First-principles data

Q: What does a constant relaxation time in r2SCAN with spin-orbit coupling give for beta-Ag2Te (P21/c) (temperature: 300, doping: 20)?
A: The n-type Seebeck coefficient S (CRTA, n = 10²⁰ cm⁻³, T = 300 K) is -69 μV K⁻¹ and the constant-relaxation-time thermoelectric power for 10²⁰ holes/cm³ at 300 K is 96 μV K⁻¹.